1. monoclinic ordered Rb<sub>0.4</sub>Na<sub>0.6</sub>Br (space group C2/m): r²SCAN formation energy -1.95 eV/atom